SiMe3Cl adsorbed on amorphous HfO2 with 6.7 F per nm², not dissociated, surface concentration 0.84E14 cm-2 / r2SCAN+rVV10 (remark: one small patch, and a learned potential made the glass; the surface is metastable, as it has a lower form) / shortest bond from adsorbate Cl to surface Hf 2.87 Å / largest change in silicon-chlorine bond length on adsorption 0.061 Å / largest change in silicon-carbon bond length on adsorption -0.014 Å